Simulation summary

## NbCu4 [I4/m]
r2SCAN results
remark: without LO-TO splitting
ω_max(Γ): 248 cm^-1

## hexagonal Mg3Y3PdSi2 [P-62m]
HSE12s results
density of states within about 0.2 eV of the Fermi energy: 0.274 states/eV per atom